r2SCAN+rVV10 predicts that one CO molecule in SiO$_{2}$ (amorphous, ordinary density, from bond switching) (at the top of the barrier for crossing a ring of 7 Si and 7 O at one periodic cell's bottleneck, centred 2.18 Å from the nearest atom of the undisturbed structure, closest gas–glass contact C–O 2.46 Å) (remark: the glass is a bond-switching model) has a highest harmonic frequency from the guest-only partial Hessian of 2150 cm⁻¹, a 2nd highest harmonic frequency from the guest-only partial Hessian of 350 cm⁻¹, a 3rd highest guest harmonic frequency in the frozen-host approximation of 270 cm⁻¹, a 4th highest harmonic normal-mode frequency of the gas species with the glass network fixed of 210 cm⁻¹ and a 5th highest harmonic normal-mode frequency of the gas species with the glass network fixed of 130 cm⁻¹.